formula & case & functional & result \\
\hline
the transition state for diffusion of S into the Si-terminated TaSi2(10-12) surface & 1.0 S atoms/nm², between its most stable site on the surface and that up to 2.15 Å deep & rev-vdW-DF2 & maximum atomic displacement d_max in the host 1.48 Å; host-lattice strain energy 5.15 eV \\
atomic N adsorbed on ferromagnetic Ni(111) & N coverage 4.2 atoms/nm² (2 per cell), most weakly bound adatom at its most stable site, the rest staying adsorbed & rev-vdW-DF2 & maximum displacement of a substrate atom due to all N atoms in the supercell 0.10 Å; energy needed to deform the host lattice to accommodate all N atoms in the cell 0.18 eV \\
B/Ru(10-11) & lowest-energy site at a coverage of 1.5 B/nm² & rev-vdW-DF2 & maximum atomic displacement d_max in the host 0.09 Å; host-lattice strain energy 0.17 eV \\
atomic O on the stepped Ir(211) surface & the most weakly bound atom of an adsorbed layer of 15.1 O atoms/nm² (11 per cell), with the others left on the surface, most stable site & rev-vdW-DF2 & maximum displacement of a substrate atom due to all O atoms in the supercell 0.54 Å; energy needed to deform the host lattice to accommodate all O atoms in the cell 2.87 eV \\